First-principles data

TiAl2 [Pmmn], (010) surface, 3.7 Å film by SG4 (remark: doubtful: it includes the strain energy of another functional's geometry) → E_surf 1.75 J/m^2
tetragonal ordered CoGa0.8Al0.2 (101) surface [P4/mmm], 5.6 Å thick by PBEsol → E_surf 2.58 J/m^2
hexagonal Y4InSnC2 (11-20) surface [P-6m2], 7.1 Å thick by PBEsol → E_surf 1.12 J/m^2
monoclinic scandium vanadate (ScVO4) [P2/c], (010) face, 15.6 Å thick by PET-OMat-S (machine-learned potential) → E_surf 0.49 J/m^2